First-principles data

[HSE12] GaGe5 (#164): electronic density of states near the Fermi level (within about 0.2 eV) = 0.411 states/eV per atom
[rMS-RPBEl] NiAs-type titanium arsenide, applied [11-20]–[1-100] shear of +4.5%: electronic density of states near the Fermi level (within about 0.2 eV) = 0.754 states/eV per atom, average electron speed at the Fermi level = 3.168 10⁵ m/s, ΔE vs. the undeformed cell = 5.757 meV/atom, stress in shear = 2.304 GPa
[SCAN] TiPtZnIn (F-43m), on the lattice of TiNiZnIn: electronic density of states near the Fermi level (within about 0.2 eV) = 0.465 states/eV per atom, average electron speed at the Fermi level = 3.999 10⁵ m/s
[HSE06] MnCo2Pd (#99): electronic density of states near the Fermi level (within about 0.2 eV) = 0.290 states/eV per atom, spin polarization near the Fermi level = -31.15 %, largest local spin magnetic moment μ_spin = 4.084 μ_B
[WC] AlIrZn2 (#119): electronic density of states near the Fermi level (within about 0.2 eV) = 0.308 states/eV per atom, average electron speed at the Fermi level = 5.986 10⁵ m/s
[HSE06] AgCuZnAl (#216): electronic density of states near the Fermi level (within about 0.2 eV) = 0.153 states/eV per atom, average electron speed at the Fermi level = 17.14 10⁵ m/s, Voigt–Reuss–Hill shear modulus = 34.59 GPa, modulus of elasticity (Hill average) = 93.64 GPa, elastic constant C11 = 119.1 GPa, elastic constant C12 = 100.1 GPa
[LDA] Ca2NiPtGa (#44), at 6 GPa: electronic density of states near the Fermi level (within about 0.2 eV) = 0.502 states/eV per atom
[r2SCAN+rVV10] TiIrRuSn (#119): electronic density of states near the Fermi level (within about 0.2 eV) = 0.294 states/eV per atom, average electron speed at the Fermi level = 6.177 10⁵ m/s
[HSE06] Mo6RuCu (#200): electronic density of states near the Fermi level (within about 0.2 eV) = 0.833 states/eV per atom
[r2SCAN] Hf3S2Se2Te2 (#156), (0001) plane strained biaxially by -2.25%: electronic density of states near the Fermi level (within about 0.2 eV) = 0.205 states/eV per atom
[LDA (VWN)] TaNbCo3Cu (R3m), +3% biaxial strain in the (0001) plane, other dimensions held: electronic density of states near the Fermi level (within about 0.2 eV) = 1.228 states/eV per atom
[r2SCAN] HfCuGa (#71): electronic density of states near the Fermi level (within about 0.2 eV) = 0.581 states/eV per atom, directionally averaged bare plasma frequency = 4.493 eV, direction-averaged ρλ = 12.45 10⁻¹⁶ Ω m²
[LDA] ZrTiSe2Te2 (#156): electronic density of states near the Fermi level (within about 0.2 eV) = 0.382 states/eV per atom
[r2SCAN] PtRh2Cu (#65): electronic density of states near the Fermi level (within about 0.2 eV) = 1.466 states/eV per atom, average electron speed at the Fermi level = 3.192 10⁵ m/s
[PBEsol] WV2C2 (R-3m): electronic density of states near the Fermi level (within about 0.2 eV) = 0.729 states/eV per atom, Voigt–Reuss–Hill shear modulus = 140.0 GPa, modulus of elasticity (Hill average) = 357.7 GPa, elastic constant C11 = 504.2 GPa, elastic constant C12 = 128.7 GPa, elastic constant C13 = 175.8 GPa
[HSE06] Lu2ZrIn (#123): electronic density of states near the Fermi level (within about 0.2 eV) = 0.694 states/eV per atom, average electron speed at the Fermi level = 4.544 10⁵ m/s, Voigt–Reuss–Hill shear modulus = 42.98 GPa, modulus of elasticity (Hill average) = 106.5 GPa, elastic constant C11 = 124.6 GPa, elastic constant C12 = 20.54 GPa
[LDA] BaCaCuGa (#160): electronic density of states near the Fermi level (within about 0.2 eV) = 0.771 states/eV per atom, average electron speed at the Fermi level = 3.041 10⁵ m/s
[PBEsol] Ba2Zn2As2O (I4/mmm): electronic density of states near the Fermi level (within about 0.2 eV) = 0.252 states/eV per atom, Voigt–Reuss–Hill shear modulus = 22.95 GPa, modulus of elasticity (Hill average) = 57.81 GPa, elastic constant C11 = 82.23 GPa, elastic constant C12 = 58.10 GPa, elastic constant C13 = 14.47 GPa
[MS-PBEl] TaPd (#129): electronic density of states near the Fermi level (within about 0.2 eV) = 0.511 states/eV per atom, average electron speed at the Fermi level = 5.055 10⁵ m/s
[r2SCAN-L] La2GaCoO6 (#148), at the lattice parameters of La2InGaO6 (remark: doubtful: the cell isn't fully relaxed): electronic density of states near the Fermi level (within about 0.2 eV) = 0.241 states/eV per atom, spin polarization near the Fermi level = 96.92 %, largest local spin magnetic moment μ_spin = 1.915 μ_B
[PBEsol] TiWPtAl3 (Amm2): electronic density of states near the Fermi level (within about 0.2 eV) = 0.364 states/eV per atom
[r2SCAN] Au5Cd (#189): electronic density of states near the Fermi level (within about 0.2 eV) = 0.264 states/eV per atom, directionally averaged bare plasma frequency = 8.326 eV, ab-plane unscreened plasma frequency = 8.141 eV, intraband plasma energy for polarisation parallel to the c axis = 8.685 eV, direction-averaged ρλ = 9.516 10⁻¹⁶ Ω m², bulk resistivity × MFP, basal plane = 9.662 10⁻¹⁶ Ω m²
[LDA] Ca2AgZn (#123): electronic density of states near the Fermi level (within about 0.2 eV) = 0.747 states/eV per atom
[HSE06] Sr2IrO3 (Immm): electronic density of states near the Fermi level (within about 0.2 eV) = 0.215 states/eV per atom
[TPSS] Ba2Zn2SnAs (#187), at the lattice parameters of Ba2Au2SnAs: electronic density of states near the Fermi level (within about 0.2 eV) = 0.768 states/eV per atom
[r2SCAN] ScRuCo2C (#123), (001) plane strained biaxially by +1%: electronic density of states near the Fermi level (within about 0.2 eV) = 0.387 states/eV per atom, spin polarization near the Fermi level = -11.45 %, largest local spin magnetic moment μ_spin = 1.085 μ_B, ΔE vs. the undeformed cell = 2.977 meV/atom, direction-averaged in-plane stress σip (positive for tension) = 4.104 GPa
[HISS] MoP2 (molybdenum diphosphide) (#12), (001)-plane biaxial strain: +3%, cell clamped out of plane: electronic density of states near the Fermi level (within about 0.2 eV) = 0.147 states/eV per atom, ΔE vs. the undeformed cell = 36.74 meV/atom, direction-averaged in-plane stress σip (positive for tension) = 12.89 GPa
[PBEsol] Pt2CuAl (I4/mmm): electronic density of states near the Fermi level (within about 0.2 eV) = 0.246 states/eV per atom, average electron speed at the Fermi level = 9.466 10⁵ m/s, Voigt–Reuss–Hill shear modulus = 82.23 GPa, modulus of elasticity (Hill average) = 219.5 GPa, elastic constant C11 = 310.6 GPa, elastic constant C12 = 172.5 GPa
[r2SCAN+SOC] CoSn2 (cobalt distannide) (#140), [100] axis strained by +2.4%, remaining dimensions unchanged: electronic density of states near the Fermi level (within about 0.2 eV) = 0.454 states/eV per atom, ΔE vs. the undeformed cell = 6.942 meV/atom, uniaxial stress σ (positive in tension) = 5.007 GPa
[PBEsol] TaNb3 (#129): electronic density of states near the Fermi level (within about 0.2 eV) = 1.450 states/eV per atom
[r2SCAN] Sc2In2O (#166): electronic density of states near the Fermi level (within about 0.2 eV) = 0.413 states/eV per atom, directionally averaged bare plasma frequency = 5.010 eV, ab-plane unscreened plasma frequency = 5.768 eV, intraband plasma energy for polarisation parallel to the c axis = 2.961 eV, direction-averaged ρλ = 14.34 10⁻¹⁶ Ω m², bulk resistivity × MFP, basal plane = 11.20 10⁻¹⁶ Ω m²
[LDA] Hf2ZnC (#194): electronic density of states near the Fermi level (within about 0.2 eV) = 0.643 states/eV per atom